compound	space group	case	functional	lowest optical phonon at the zone centre (negative if imaginary) [cm⁻¹]
HfTiIn	P4/nmm	on the lattice of HfZrIn	r²SCAN	69.33
orthorhombic KRb3Pd2H4	Amm2	-2.4% uniaxial strain along [010], other dimensions held	r²SCAN	38.47
monoclinic scandium sesquitelluride	P21/m	-	PBEsol	54.34
MgHg3S2Te2	R3m	-	PET-MAD-S 1.6 (machine-learned potential)	11.52
orthorhombic NbAl2	Cmmm	-	r²SCAN	180.6
orthorhombic AcAg2BS4	I222	-3.6% uniaxial strain along [100]	HSE06	30.34
trigonal PtTiNb2S8	P3m1	+2.4% biaxial strain in the (0001) plane	r2SCAN+D3(BJ)	22.34
monoclinic Hg2Ge2P3As	C2	-	PBEsol	34.24